Computed values

ZnEuSe₂ (space group Pnma)
functional: PBE+U
lattice parameter a: 7.423 angstrom
cell parameter along the b axis: 4.090 angstrom
unit-cell parameter c: 13.88 angstrom